DFT results

Mg2AuIn (Pmm2), biaxially strained by -2% in the (010) plane / PET-OMat-S (machine-learned potential) / mean atomic volume 20.5 Å3/atom
cubic SrSnO3 (Pm-3m) / PET-OMat-S (machine-learned potential) / lowest optical phonon frequency at Γ (imaginary shown as negative) 56.05 cm^-1